Computed values

We ran r2SCAN+rVV10 on the band of the Si-H stretch of SiH bonded to four Si (one mode per cell) at the reacting site after the step SnH4(g) → SnH3* + H* (at an adatom and the nearest rest atom (bare Si and bare Si)) on clean Si(111)-2×2 with adatoms (1.5 nm² cell) (remark: not checked against measurements; this method's intensities are noisy on Si and Ge, and weak ones by twofold or more; the product may have lower forms) and found that its infrared intensity (per cell, field normal to the surface) is 49 km/mol.
We ran rev-vdW-DF2 on the band of the Mo-O stretch of O bonded to Mo (one mode per cell) at the reacting site after the step MoO2Cl2 → MoO2Cl* + Cl* on bare AlN(10-10) (0.9 nm² supercell) (remark: not checked against measurements; the product may have lower forms) and found that its infrared intensity (per cell, field normal to the surface) is 0.8 km/mol.